Computed values

With DFT (PBEsol), we obtain for TiMo3S6Te2 [P3m1, trigonal] (on the lattice of ZrMo3S6Te2) a DOS within ~0.4 eV of EF of 0.260 states/eV per atom and a largest atomic spin magnetic moment of 0.000 Bohr magnetons.
Calculations on Na2ScMnSe4 (sodium scandium manganese selenide) [P2/m, monoclinic] with DFT (r2SCAN) yield a DOS within ~0.4 eV of EF of 0.231 states/eV per atom, a spin polarization ratio near the Fermi energy of 95.19 %, a highest Γ-point phonon frequency of the simulation cell of 263.0 cm-1 and a largest atomic spin magnetic moment of 4.107 Bohr magnetons.
Calculations on Hf2TaZr3N6 (hafnium tantalum zirconium nitride) [R32, rhombohedral] with DFT (PBEsol) yield a DOS within ~0.4 eV of EF of 0.295 states/eV per atom, a shear modulus (VRH average) of 164.5 GPa, an E_VRH of 413.7 GPa, a c11 of 539.4 GPa, a c12 of 156.9 GPa and a c13 of 151.0 GPa.
Calculations on intermetallic Nb3VAu2 [P1, triclinic] with r2SCAN+D3(BJ)-ATM+SOC yield a DOS within ~0.4 eV of EF of 0.897 states/eV per atom.
With DFT (LDA), we obtain for Ta3AlB8 [P6/mmm] (on the lattice of Mg3AlB8) a DOS within ~0.4 eV of EF of 0.239 states/eV per atom.
With r2SCAN+rVV10, we obtain for SrPdAs (strontium palladium arsenide) [Cmcm, orthorhombic] (remark: doubtful) a DOS within ~0.4 eV of EF of 0.562 states/eV per atom.
With DFT (r2SCAN), we obtain for VCrB4 (vanadium chromium boride) [Pmmm, orthorhombic] a DOS within ~0.4 eV of EF of 0.360 states/eV per atom, a spin polarization ratio near the Fermi energy of 4.40 %, a highest Γ-point phonon frequency of the simulation cell of 936.0 cm-1, a largest atomic spin magnetic moment of 1.988 Bohr magnetons and a mixing enthalpy with respect to P6/mmm VB2 and P6/mmm CrB2 of 1.142 meV per atom.
With DFT (r2SCAN), we obtain for intermetallic SrPt4Ag [F-43m, cubic] a DOS within ~0.4 eV of EF of 0.528 states/eV per atom and a highest Γ-point phonon frequency of the simulation cell of 222.8 cm-1.